Simulation summary

With Boltzmann equation in r2SCAN+U, with Mn's mass set to 12, we obtain for Mn2CrSbO6 (R3) (temperature: 300, mass of: Mn, mass: 12.0) (remark: without scattering by spins) a mean lattice thermal conductivity at 300 K by the Boltzmann equation in r2SCAN+U, with one element's mass changed of 12.80 W/(m K), a lattice thermal conductivity in its best direction at 300 K by the Boltzmann equation in r2SCAN+U, with one element's mass changed of 14.68 W/(m K), a lattice thermal conductivity in its worst direction at 300 K by the Boltzmann equation in r2SCAN+U, with one element's mass changed of 9.05 W/(m K), a ratio of the best direction's lattice thermal conductivity to the worst's at 300 K by the Boltzmann equation in r2SCAN+U, with one element's mass changed of 1.62, a mean lattice thermal conductivity with one isotope of each element at 300 K by the Boltzmann equation in r2SCAN+U, with one element's mass changed of 12.85 W/(m K) and a lattice thermal conductivity along a at 300 K by the Boltzmann equation in r2SCAN+U, with one element's mass changed of 14.68 W/(m K).

Calculations on CrBr3 (P63/mcm) (temperature: 300, mass of: Cr, mass: 96.0) with Boltzmann equation in r2SCAN+U+rVV10, with Cr's mass set to 96 (remark: without scattering by spins) yield a mean lattice thermal conductivity at 300 K by the Boltzmann equation in r2SCAN+U, with one element's mass changed of 5.51 W/(m K), a lattice thermal conductivity in its best direction at 300 K by the Boltzmann equation in r2SCAN+U, with one element's mass changed of 15.06 W/(m K), a lattice thermal conductivity in its worst direction at 300 K by the Boltzmann equation in r2SCAN+U, with one element's mass changed of 0.74 W/(m K), a ratio of the best direction's lattice thermal conductivity to the worst's at 300 K by the Boltzmann equation in r2SCAN+U, with one element's mass changed of 20.41, a mean lattice thermal conductivity with one isotope of each element at 300 K by the Boltzmann equation in r2SCAN+U, with one element's mass changed of 5.65 W/(m K) and a lattice thermal conductivity along a at 300 K by the Boltzmann equation in r2SCAN+U, with one element's mass changed of 0.74 W/(m K).

Calculations on VO (Pmmn) (temperature: 300, grain: 20, mass of: V, mass: 24.3) with Boltzmann equation in r2SCAN+U, with V's mass set to 24.3 (remark: without scattering by spins) yield a mean lattice thermal conductivity at 300 K by the Boltzmann equation in r2SCAN+U, with one element's mass changed of 109.40 W/(m K), a lattice thermal conductivity in its best direction at 300 K by the Boltzmann equation in r2SCAN+U, with one element's mass changed of 131.68 W/(m K), a lattice thermal conductivity in its worst direction at 300 K by the Boltzmann equation in r2SCAN+U, with one element's mass changed of 92.72 W/(m K), a ratio of the best direction's lattice thermal conductivity to the worst's at 300 K by the Boltzmann equation in r2SCAN+U, with one element's mass changed of 1.42, a mean lattice thermal conductivity with one isotope of each element at 300 K by the Boltzmann equation in r2SCAN+U, with one element's mass changed of 109.79 W/(m K) and a lattice thermal conductivity along a at 300 K by the Boltzmann equation in r2SCAN+U, with one element's mass changed of 131.68 W/(m K).

Calculations on Mg2VO3 (P-3m1) (temperature: 300, grain: 50, mass of: V, mass: 24.3) with Boltzmann equation in r2SCAN+U, with V's mass set to 24.3 (remark: without scattering by spins) yield a mean lattice thermal conductivity at 300 K by the Boltzmann equation in r2SCAN+U, with one element's mass changed of 42.31 W/(m K), a lattice thermal conductivity in its best direction at 300 K by the Boltzmann equation in r2SCAN+U, with one element's mass changed of 43.76 W/(m K), a lattice thermal conductivity in its worst direction at 300 K by the Boltzmann equation in r2SCAN+U, with one element's mass changed of 41.58 W/(m K), a ratio of the best direction's lattice thermal conductivity to the worst's at 300 K by the Boltzmann equation in r2SCAN+U, with one element's mass changed of 1.05, a mean lattice thermal conductivity with one isotope of each element at 300 K by the Boltzmann equation in r2SCAN+U, with one element's mass changed of 47.73 W/(m K) and a lattice thermal conductivity along a at 300 K by the Boltzmann equation in r2SCAN+U, with one element's mass changed of 41.58 W/(m K).